Computed values

Compound & Space group & Functional & ΔH$_{f}$ [eV/atom] \\
\hline
MoNiAu2 & P4mm & LDA & 0.03 \\